Calculated properties

r2SCAN+rVV10 gives V1 W1 (110) in Cmmm, #65 a specific surface energy of 3.83 J/m2. PBEsol predicts that La1 Ni4 Th1 in P4/nmm, #129 has a net spin moment of 0.00 μB/atom. r2SCAN gives Cu4 Sn4 Th3 in Immm, #71 a D_calc of 9.77 g/cm3, a decomposition energy (negative if stable) of 86 meV per atom, an E_coh per atom of 4.63 eV per atom and a density of states at the Fermi energy of 0.35 per eV per atom. VASP (PBEsol with hybrid band edges) gives a sample of GaAs with 10^20.21 Zn and 10^20.3 Sb dopant atoms per cubic centimeter that was grown at 1000 °C (anion share 0.7, hydrogen pressure 10^−1 bar) before annealing at 475 °C a log10 of the hole concentration in cm⁻³ of 20.11, an acceptor energy level of 0.0223 eV, a log10 of the compensating charge density in e/cm³ of 19.47 and a thermodynamic supersaturation of -0.127 eV. r2SCAN gives cubic strontium fluoride a computed smallest direct band-gap energy Eg,dir of 7.70 eV. r2SCAN+rVV10 predicts that Pd1 Tl1 (110) in Pm-3m, #221 has a specific surface energy of 0.84 J/m2. HSE06 gives TlBO3 in Cmcm a computed Eg of 2.13 eV. VASP (PBEsol) predicts that BAs, doped with 10^18 cm⁻³ Be and 10^16 cm⁻³ O, grown at 900 °C with anion share 1 (remark: an upper limit) has a decimal logarithm of the solubility in atoms per cubic centimetre of 10.00. r2SCAN gives Ca5 Cl4 S3 in C2/m, #12 a net spin moment of 0.00 μB/atom. r2SCAN predicts that the (101) surface of CuRhSnS4 in Imma (another cut) (remark: may be polar) has a specific surface energy of 0.58 J/m2. r2SCAN gives copper vanadium selenide in P-43m, #215 a V/N of 21.7 Å3/atom. HSE06 gives BeNiF6 in P-1 a computed smallest direct band-gap energy Eg,dir of 2.45 eV. r2SCAN gives hexagonal yttrium orthoaluminate in P63/mmc, #194 a computed smallest direct band-gap energy Eg,dir of 4.70 eV. r2SCAN gives Co2 I1 Y2 in Cmmm, #65 a formation enthalpy of -0.35 eV per atom. r2SCAN predicts that As1 Pd1 Sr1 in P63/mmc, #194 has a V/N of 23.7 Å3/atom. r2SCAN gives Pb2CdF6 in P-3m1 a D_calc of 7.45 g/cm3, a decomposition energy (negative if stable) of 19 meV per atom and an E_coh per atom of 3.85 eV per atom. r2SCAN+rVV10 gives Au2 Te4 Yb3 in F-43m, #216 a net spin moment of 0.00 μB/atom. r2SCAN+rVV10 gives ordered Cs0.5Rb0.5ScO2 in P2/m, #10 a computed Eg of 2.92 eV. LDA gives Ca3 N8 Nb2 Zr2 in C2, #5 a net spin moment of 0.00 μB/atom. r2SCAN predicts that Pd6Tl2B in P4/mmm (no spin) has a V/N of 15.8 Å3/atom. r2SCAN predicts that CsAlW2O8 in P-3m1 has a formation enthalpy of -2.56 eV per atom. r2SCAN gives Al6 Sm1 Sr1 in P-6m2, #187 a D_calc of 3.79 g/cm3, a decomposition energy (negative if stable) of 67 meV per atom and a density of states at the Fermi energy of 0.40 per eV per atom. r2SCAN gives AcCuS2 in P21/c a computed Eg of 1.57 eV. r2SCAN+rVV10 gives the (100) surface of ThIrSi3 in I4mm a specific surface energy of 1.62 J/m2. RPBE gives Pt2In3 in P-3m1 (compare: mixture) a DFT-RPBE band gap energy Eg of 0.00 eV. r2SCAN+rVV10 gives the (010) surface of BaSi in Cmcm a work function Φ of 1.74 eV. r2SCAN gives Ca1 Lu2 O4 in Pnma, #62 a net spin moment of 0.00 μB/atom. r2SCAN predicts that Al1 C4 Si3 (110) in P-43m, #215 has a specific surface energy of 2.50 J/m2. HSE06 predicts that Cr1 F4 Hg1 O2 in C2, #5 has a computed smallest direct band-gap energy Eg,dir of 2.71 eV. r2SCAN gives Ca1 Ru1 Si1 in P4/nmm, #129 a D_calc of 4.68 g/cm3, a decomposition energy (negative if stable) of -66 meV per atom and a density of states at the Fermi energy of 0.32 per eV per atom. HSE06 gives Ba2 H1 I1 O6 in Cm, #8 a computed Eg of 4.24 eV. PET-MAD, by classical dynamics gives BiZrF7 in P21 (element: F, temperature: 800, vacancies: 0) an Ea for F diffusion (perfect crystal, uMLIP-MD) of 1.63 eV.